First-principles data

crystal	symmetry	system	theory	net magnetization [Bohr magnetons per atom]
cubic Mn-Hg compound MnHg	Pm-3m, no. 221	on the lattice of MnPd	GGA-PBEsol	1.58